Simulation summary

compound & space group & system & functional & remark & result \\
\hline
SiC & P6$_{3}$mc & Te_Si at a triple Shockley stacking fault (3SSF) of type (5,3) on (0001), 4H polytype, Zhdanov notation read towards the Si face, charge state 0 & r²SCAN (VASP) & not checked against measurements & ΔE$_{seg}$ = E(site nearest fault plane) − E(bulk cubic site) -0.297 eV; segregation energy at the most favorable site near the fault (relative to the bulk cubic site, negative if bound) -0.384 eV \\
Rh & Fm$\bar{3}$m & substitutional Ga solute on the Rh site at a coherent (111) twin boundary & PBEsol on r²SCAN geometries & not checked against measurements & ΔE$_{seg}$ at the r2SCAN-preferred site near the fault (not the lowest-energy site in the present method), negative if bound -0.056 eV \\